Calculated properties

amorphous ternary oxide containing indium and zinc in a mole ratio of 1 to 2, In atom (bonded to 5 O; 3.85 Å from the defect) at an O vacancy holding one H (charge +1; as H on metal; the missing O was bonded to 2 In and 1 Zn; nearest metals Zn at 1.8 Å, In at 2.0 Å, In at 2.3 Å, In at 3.2 Å and Zn at 3.5 Å)
functional: HSE06 on r2SCAN geometries
remark: such values missed their lab check, which had only other elements; a learned potential made the glass
¹¹⁵In NMR quadrupolar coupling parameter C_Q: 172 MHz

TiO2 in I41/amd, anatase structure, in tension along [110], other stresses relaxed
functional: HSE06 on r2SCAN geometries
remark: the same calculation in r2SCAN missed its lab check; in r2SCAN an instability sets in before the peak
estimated ideal tensile strength σ_ideal at the r2SCAN peak-stress strain: 47.4 GPa